Computed values

GaN (gallium nitride), O_N–Li_Ga, charge +1, spin 1, about C1 symmetry, nucleus: Ga with 4 N at 1.93 to 1.95 Å, 1.95 Å from the atom with the most spin, the highest in isotropic coupling's size of 3 such
functional: DD-PBE0 on HSE06 geometries
quadrupole coupling eQVzz/h of ⁶⁹Ga: 13.0 MHz
net spin on the atom (in its Voronoi cell): -0.003 electrons